1. Ti2TaGe2Si4 (C222): PBEsol density of states N(E) averaged over approximately EF ± 0.2 eV 0.303 states/eV per atom, Voigt–Reuss–Hill shear modulus 131.7 GPa, Young's modulus (Voigt–Reuss–Hill average) 309.8 GPa, ν (Hill average) 0.176, polycrystalline longitudinal sound velocity 7.022 km s⁻¹, isotropic aggregate VS 4.402 km s⁻¹
2. trigonal OsV2 (P-3m1): WC density of states N(E) averaged over approximately EF ± 0.2 eV 0.585 states/eV per atom
3. cubic AlCa3O (Pm-3m), [110] axis strained uniaxially by -1%: HSE06 density of states N(E) averaged over approximately EF ± 0.2 eV 0.506 states/eV per atom
4. orthorhombic TiMo3C4 (Cmmm), in the Nb3TiC4 lattice: HSE06 density of states N(E) averaged over approximately EF ± 0.2 eV 0.450 states/eV per atom
5. monoclinic TiWNbC3 (Cm): optB88-vdW density of states N(E) averaged over approximately EF ± 0.2 eV 0.638 states/eV per atom
6. orthorhombic AlGaNbTi (Pmmm), +2% biaxial strain parallel to (100): AM05 density of states N(E) averaged over approximately EF ± 0.2 eV 0.547 states/eV per atom, average band velocity magnitude at EF 4.934 10⁵ m/s
7. trigonal Zn2LaSrSi2 (P-3m1): PBEsol+SOC (remark: doubtful: the average over energy may be far from the value at the Fermi level itself, and can even change the other way) density of states N(E) averaged over approximately EF ± 0.2 eV 0.429 states/eV per atom
8. tetragonal FeCeGe3 (I4mm), [001] axis strained uniaxially by +1%: EV93 (remark: doubtful: the average over energy may be far from the value at the Fermi level itself, and can even change the other way) density of states N(E) averaged over approximately EF ± 0.2 eV 1.048 states/eV per atom
9. orthorhombic Mo4TiNb (Cmm2): optB88-vdW density of states N(E) averaged over approximately EF ± 0.2 eV 0.857 states/eV per atom
10. rhombohedral GaCo3Mg2 (R-3m), +1% biaxial strain parallel to (0001): PBEsol+SOC density of states N(E) averaged over approximately EF ± 0.2 eV 0.908 states/eV per atom, highest spin magnetic moment among all atomic sites 1.320 μB, maximum on-site orbital magnetic moment (absolute value) 0.091 μB
11. SrCa2Ga4 (Immm), +3.6% biaxial strain in the (001) plane: HSEsol density of states N(E) averaged over approximately EF ± 0.2 eV 0.400 states/eV per atom, energy difference ΔE with respect to the unstrained lattice 19.79 meV/atom, avg. in-plane stress (+ = tension) 3.134 GPa
12. trigonal In2BNAs2 (P3m1): r²SCAN density of states N(E) averaged over approximately EF ± 0.2 eV 0.105 states/eV per atom
13. tetragonal ZrTi4N4 (I4/m): PBEsol density of states N(E) averaged over approximately EF ± 0.2 eV 0.474 states/eV per atom, Voigt–Reuss–Hill shear modulus 145.6 GPa, Young's modulus (Voigt–Reuss–Hill average) 364.7 GPa, elastic tensor component C11 466.3 GPa, elastic tensor component C12 126.1 GPa, elastic tensor component C13 136.8 GPa
14. rhombohedral AlGa4PSb4 (R3m): PBEsol density of states N(E) averaged over approximately EF ± 0.2 eV 0.039 states/eV per atom
15. Ca2Ag (I4/mcm): r²SCAN density of states N(E) averaged over approximately EF ± 0.2 eV 0.718 states/eV per atom, Drude plasma energy ħω_p averaged over directions 4.649 eV, Drude ħω_p (ab-plane component) 4.598 eV, c-axis Drude plasma frequency 4.750 eV, directionally averaged resistivity–mean free path product 13.96 10⁻¹⁶ Ω m², in-plane ρλ product 14.00 10⁻¹⁶ Ω m²
16. hexagonal GaNbZrC (P-6m2): r2SCAN+SOC density of states N(E) averaged over approximately EF ± 0.2 eV 0.325 states/eV per atom